DFT results

With r²SCAN+rVV10, we obtain for tetragonal As₂NiScSr in No. 119 an E_f of -1.05 eV/atom.